Simulation summary

Formula; Case; Functional; Remark; Free-surface segregation energy, ΔE_seg^FS, relative to substitutional solute in bulk Cu, for the lowest-energy site on either fracture surface (negative = segregation favored) [eV]
manganese at the Σ7 (111) twist boundary in face-centered cubic copper; one solute atom per 1.16 nm²; r2SCAN; not checked against measurements; -0.13